DFT results

amorphous InGaZnO4 of low density (5.24 g/cm³), O atom (bonded to 1 Ga and 2 Zn at 1.80 to 1.95 Å), defect-free, quenched sample 3 by LAK on r2SCAN geometries (remark: such values missed their lab check; a learned potential made the glass; the sign means little, as η is near 1) -> quadrupole coupling C_Q of ¹⁷O -3.36 MHz